Computed values

formula & theory & remark & result \\
\hline
aqueous half-reaction [Ge(OH)3(H2O)2]⁺ + 2 H⁺ + 2 e⁻ ⇌ [Ge(OH)(H2O)3]⁺ + H2O & ωB97M-V/C-PCM//B3LYP-D4 with no outer waters & the same calculation in ωB97M-V/SMD missed its lab check & standard reduction potential vs. SHE -0.04 V \\
gas-phase dissociative ionization e⁻ + AlH3(NEtMe2) → AlH2(NEtMe2) + H⁺ + 2 e⁻ & CCSD(T)//ωB97X-D3(BJ) & not checked against measurements & thermochemical reaction threshold ΔE(0 K) 17.35 eV \\